Simulation summary

DFT (PBEsol) run on NbW3(010) surface [Cmmm], t_film = 9.0 Å finished: surface energy γ = 3.30 J/m^2